hexagonal strontium nickel sulfide SrNi₃S₃ in P6₃/m, #176 / r²SCAN+rVV10 / modulus of rigidity 34 GPa / modulus of elasticity 89 GPa